Simulation summary

Li4MgCd3 (P-4m2) by r2SCAN -> reflectance (450 nm) 42 %, reflectance (550 nm) 72 %, reflectance (633 nm) 88 %, reflectance (650 nm) 89 %
LaIrZn2 (R3m) by r2SCAN -> permittivity at 633 nm (ε1) -8.4, permittivity at 633 nm (ε2) 19
CeMgSn2 (I-42m) by r2SCAN -> nearest neighbours (Sn–Sn) 2.94 Å, nearest neighbours (Mg–Sn) 3.05 Å, nearest neighbours (Ce–Sn) 3.23 Å
LuCuGa2 (Cmcm) by r2SCAN -> mean interband ε2 from 800 to 2500 nm 25
AgS2 (C2/m) by r2SCAN+rVV10 shifted to the HSE06 gap -> refractive index at 589 nm (along b) 1.43, refractive index at 589 nm (perpendicular to the ab plane) 2.90, refractive index at 589 nm (along a) 3.95
CaFe2Ga2C (P4/mmm) by r2SCAN -> electrons per atom (filled shells, C 2p) 3.4, band centre from the Fermi level (filled shells, C 2p) -4.46 eV
Ba3Sc2O5Te (P4/mmm) by r2SCAN -> electrons per atom (filled shells, Te 5s) 1.8, band centre from the valence band top (filled shells, Te 5s) -9.53 eV, electrons per atom (filled shells, Te 5p) 5.3, band centre from the valence band top (filled shells, Te 5p) -1.23 eV
Mg2AgN (Cmcm) by r2SCAN -> states at the Fermi level per eV per atom of its element (Ag 4d) 0.028, states at the Fermi level per eV per atom of its element (N 2p) 0.18